Computed values

| Compound | Symmetry | Case | Method | Remark | Result |
|---|---|---|---|---|---|
| SiWO5 | Amm2 | - | DFT (PBEsol) | - | density of states within about 0.4 eV of the Fermi level 0.160 states/eV per atom |
| B5AlN5P | P3m1 | - | DFT (PBEsol) | - | density of states within about 0.4 eV of the Fermi level 0.039 states/eV per atom |
| ordered W0.5Mo0.5N | Amm2 | - | DFT (PBE) | - | density of states within about 0.4 eV of the Fermi level 0.544 states/eV per atom; energy relative to the P-6m2 order with 25% unlike pairs 3.303 meV/atom |
| GeCo | Pm-3m | spins ferromagnetic | DFT (PBEsol) | doubtful | density of states within about 0.4 eV of the Fermi level 0.645 states/eV per atom; spin polarisation near the Fermi level -26.51 % |